Simulation summary

Compound, Case, Theory, Remark, Result
"freestanding ZrO₂ membrane with (110) faces and 6 cation layers, derived from the tetragonal P42/nmc polymorph", "Miller indices referred to a 3.6 × 3.6 × 5.2 Å cell, 4 H₂O adsorbed per 26 Å² surface cell on each side", HSE06 on r2SCAN+rVV10 geometries, not checked against measurements; some molecules are loosely bound and turn easily; sensitive to the arrangement of H; the k-mesh can miss a band edge, mean ionization potential (IP) of the top and bottom surfaces 7.34 eV; χ (mean of both faces) 1.56 eV; calculated band gap (counting any surface states) 5.78 eV
isolated slab with 5 metal-atom layers built from bulk P21/c Hf₀.₅Zr₀.₅O₂ in the (111) orientation, "Hf and Zr on alternating planes, each surface covered with 1 NH₃ per 49 Å² cell", one-shot HSE06 on r2SCAN+rVV10 orbitals and geometries, not checked against measurements; sensitive to the arrangement of H; the k-mesh can miss a band edge, mean ionization potential (IP) of the top and bottom surfaces 6.76 eV; χ (mean of both faces) 1.23 eV; calculated band gap (counting any surface states) 5.54 eV
isolated slab with 8 metal-atom layers built from bulk P21/c HfO₂ in the (011) orientation, "under +3% biaxial strain, clean surfaces", one-shot HSE06 on r2SCAN+rVV10 orbitals and geometries, this method missed its lab check; the k-mesh can miss a band edge, "IP (bulk VBM, average of both sides) 6.99 eV"